First-principles data

Mg3CdTe4 in P-43m, #215, point defect Co_i, alloy with an ordered atomic arrangement / r2SCAN+rVV10 / net atomic charge of Co from Bader analysis, defect charge state +2: 0.56 e / net atomic charge of Co from Bader analysis, defect charge state +1: 0.30 e / net atomic charge of Co from Bader analysis, defect charge state -1: -0.20 e